r2SCAN run on CaCTeO₅ [Pbca, orthorhombic], neutral carbon-site vacancy, C-rich finished: formation energy of the unrelaxed defect = 10.08 eV, total magnetic moment change ΔM = 0.0 μB
r2SCAN run on SrCa2Pd2Pt7 [R-3m], neutral Pt vacancy, site 18h at 0.17 0.83 0.25, Pt-rich finished: formation energy of the unrelaxed defect = 2.36 eV
r2SCAN run on NaHSO₄ [P2₁/c, monoclinic], neutral sulfur-site vacancy, S-rich finished: formation energy of the unrelaxed defect = 14.35 eV, total magnetic moment change ΔM = 2 μB
r2SCAN run on Bi₂MnZr₄ [I4/mcm, tetragonal], neutral manganese-site vacancy, Mn-rich finished: formation energy of the unrelaxed defect = 2.97 eV
r2SCAN run on ordered Ge₀.₅Si₀.₅S₂ [I4̄, tetragonal], neutral germanium-site vacancy, Ge-rich finished: formation energy of the unrelaxed defect = 6.25 eV
r2SCAN run on hexagonal GaMn₃, neutral gallium-site vacancy, Ga-rich finished: formation energy of the unrelaxed defect = 2.54 eV
r2SCAN+rVV10 run on NiTa₂S₅ [Cmcm, orthorhombic], neutral tantalum-site vacancy, Ta-rich finished: formation energy of the unrelaxed defect = 6.83 eV
r2SCAN+rVV10 run on stannite HgCu₂SiTe₄ [I4̄2m, tetragonal], neutral silicon-site vacancy, Si-rich finished: formation energy of the unrelaxed defect = 1.97 eV
r2SCAN run on Lu₂CaO₄ [Pnma, orthorhombic], neutral lutetium-site vacancy, Lu-rich growth conditions, 4c site at fractional coordinates (0.08, 0.25, 0.39) finished: formation energy of the unrelaxed defect = 14.57 eV
r2SCAN run on Sc4Ru7Ge6 [Im-3m], neutral Sc vacancy, Sc-rich finished: formation energy of the unrelaxed defect = 4.86 eV
r2SCAN run on RuAlO₄ [P2₁/c, monoclinic], neutral ruthenium-site vacancy, Ru-rich finished: formation energy of the unrelaxed defect = 10.29 eV